O vacancy decorated with 2 H atoms near the amorphous HfO2/amorphous In2O3 interface (0.6 Å from interface 1 on the amorphous In2O3 side) was studied in r²SCAN (remark: one site in one model; a lower structure may be missing; the passivant doesn't stay bonded at the defect; includes a wider rearrangement of the stack; not checked against measurements), where its binding energy of 2 H atoms relative to separate interstitials 4.9 Å into amorphous In2O3 (positive if bound), Fermi level at the amorphous In2O3 valence-band edge equals 0.34 eV and its energy gained by binding 2 separate interstitial H atoms from 4.9 Å into a-In2O3 (positive if bound), EF at the bottom of the a-In2O3 conduction band equals 0.34 eV.